Within rev-vdW-DF2, Sb in place of Si at the coincidence-lattice heterointerface of C54 TiSi2(001) and a graphene bilayer (one solute atom per 0.59 nm², matched at 1:4 surface cells, rotated by 0.1°, graphene strained by -2.8% and -3.4%, with a the shortest axis and c the longest) (remark: the same calculation in r2SCAN missed its lab check; an idealized interface, with no sites tried inside the graphene; the fracture surfaces are metastable) is found to have a W_sep(with solute) − W_sep(clean) per solute atom (Rice-Wang, solute on the graphene fracture surface) of 3.97 eV.